Computed values

A neutral Ba vacancy (site 1 of 2) in Ba3CaRu2O9 (P-3m1) (30-atom cell) was studied in DFT (r2SCAN) (remark: doubtful), where its DOS near EF (about ±0.4 eV) equals 0.555 states/eV per atom.